| Compound | Symmetry | Theory | HSE06 overall share of valence-band-edge spins along a single axis [%] | Valley splitting Δv of the valence band edge at the HSE06 level [meV] |
|---|---|---|---|---|
| LiW2N4H3 | Pm, no. 6 | HSE06 with spin-orbit coupling | 55 | 0.000 |
| SbPoI | R3m, no. 160 | HSE06 with spin-orbit coupling | 50 | 0.000 |